When an unsupported 1.69-nm-thick nanosheet with (110) faces, made of Al2Sc (space group Fd-3m) (13 atomic layers, both faces Al-terminated) is calculated with RPBE on rescaled r2SCAN geometries (remark: this method missed its lab check on elements' work functions), the work function is 4.25 eV.

When an unsupported 1.18-nm-thick nanosheet with (100) faces, made of ScAl (space group Pm-3m) (7 atomic layers, both faces Al-terminated) is calculated with DFT (r2SCAN) (remark: this method missed its lab check on elements' work functions), the work function is 3.86 eV.

We ran rev-vdW-DF2 on an adlayer of MoO2 on Mo(321) (1.11 nm² cell) (remark: lies above a mixture of thinner and denser layers in rev-vdW-DF2) and found that its work function (6.3 per nm²) is 5.26 eV and its mean Bader charge per adsorbate (6.3 per nm²) is -1.11 e.

We ran PBEsol on rescaled r2SCAN geometries on a freestanding NW (wire axis ∥ [111], D = 0.87 nm) of osmium monosilicide (OsSi) (space group Pm-3m) (24 atoms per repeat, as Os12Si12) (remark: this method missed its lab check on elements' work functions) and found that its work function is 5.00 eV.

We ran DFT (r2SCAN) on a free-standing 0.17 nm thick (010) film of PdSi (space group Pnma) (1 atomic layer) (remark: this method missed its lab check on elements' work functions; as cut, the layer is separate chains rather than a bonded sheet; partly reconstructed from the ideal cut) and found that its work function is 4.70 eV.

When bare W(110) following iodine adsorption, 4.7 × 10¹⁴ cm⁻² I added (0.85 nm² cell) is calculated with RPBE//r2SCAN+rVV10 (remark: r2SCAN+rVV10 missed its lab check on level shifts), the work function is 3.82 eV and the change in work function from the unmodified surface is -0.82 eV.

When initially bare Ag(111), after adsorbing 27.8 O per nm² (0.86 nm² cell) is calculated with RPBE//r2SCAN+rVV10 (remark: a rebuilt layer, which a real surface needn't reach; r2SCAN+rVV10 missed its lab check on level shifts; the slab may be too thin), the work function is 5.30 eV and the change in work function from the unmodified surface is 1.04 eV.

We ran r2SCAN+rVV10 on initially bare Co(0001), after adsorbing 6.3 H per nm² (0.63 nm² cell) (remark: this method missed its lab check on level shifts) and found that its work function is 5.01 eV and its change in work function from the unmodified surface is -0.07 eV.

When layer of N adatoms on the (110) surface of RuAl with mixed Al-Ru termination (1.01 nm² cell) is calculated with rev-vdW-DF2, the work function (1.0 per nm²) is 5.04 eV, the mean Bader charge per adsorbate (1.0 per nm²) is -1.11 e, the work function (3.9 per nm²) is 5.32 eV, the mean Bader charge per adsorbate (3.9 per nm²) is -1.12 e, the work function (5.9 per nm²) is 5.27 eV and the mean Bader charge per adsorbate (5.9 per nm²) is -1.32 e.

When an unsupported 1.06-nm-thick nanosheet with (100) faces, made of titanium mononitride (TiN) (space group Fm-3m) (5 atomic layers, with 5.6 H atoms/nm² adsorbed in an ordered layer on the top face) is calculated with RPBE on rescaled r2SCAN geometries (remark: this method missed its lab check on elements' work functions), the work function (mean of the top and bottom faces) is 4.02 eV.

We ran PBEsol on rescaled r2SCAN geometries on an unsupported 0.71-nm-thick nanosheet with (111) faces, made of gold (Au) (space group Fm-3m) (3 atomic layers, with 6.8 Cl atoms/nm² adsorbed in an ordered layer on the top face) (remark: this method missed its lab check on elements' work functions) and found that its work function (mean of the top and bottom faces) is 5.67 eV.

When an unsupported 0.66-nm-thick nanosheet with (100) faces, made of tantalum mononitride (TaN) (space group Fm-3m) (3 atomic layers) is calculated with PBEsol on rescaled r2SCAN geometries (remark: this method missed its lab check on elements' work functions), the work function is 3.51 eV.